{"formula": "clean Si(001)-2×1", "case": "reaction Ge2H6(g) → Ge2H5* + H* (dissociative adsorption) at neighbouring atoms of two dimers in one row (bare Si and bare Si), 2.36 nm² cell", "xc": "transition-state theory on HSE06-D3(BJ)//r2SCAN+rVV10", "remark": "r2SCAN+rVV10 missed its lab check on barriers", "log₁₀ of the rate of crossing the barrier from the gas, per free site, in s⁻¹, at p = 1 Torr and T = 600 °C": 4.4, "log₁₀ of the rate of crossing the barrier from the gas, per free site, in s⁻¹, at p = 1 Torr and T = 800 °C": 3.8, "log₁₀ of the rate of crossing the barrier from the gas, per free site, in s⁻¹, at p = 1 Torr and T = 1000 °C": 3.4, "lg(k/s⁻¹), adsorbed state → TS, at 400 °C": 10.0, "lg(k/s⁻¹), adsorbed state → TS, at 600 °C": 10.4, "lg(k/s⁻¹), adsorbed state → TS, at 800 °C": 10.7}
{"formula": "(101) face of low cristobalite (SiO₂) bearing 4.9 F atoms per nm²", "case": "etch step (*O)2SiF2 + CF2(g) → (*O)SiF2-CF2-*O (CF2 inserting into the Si-O back bond; once the site has reacted with 1 HF), 1.63 nm² supercell", "xc": "transition-state theory on r2SCAN+rVV10", "remark": "this method missed its lab check on barriers", "base-10 logarithm of the reaction rate in s⁻¹ per unoccupied site, starting from the gaseous reactant at 1 Torr and 25 °C": -4.9, "base-10 logarithm of the reaction rate in s⁻¹ per unoccupied site, starting from the gaseous reactant at 1 Torr and 250 °C": -2.5, "base-10 logarithm of the reaction rate in s⁻¹ per unoccupied site, starting from the gaseous reactant at 1 Torr and 600 °C": -1.1, "log₁₀[k(25 °C)/s⁻¹] for reaction from the adsorbed complex": 1.9, "log₁₀[k(250 °C)/s⁻¹] for reaction from the adsorbed complex": 5.5}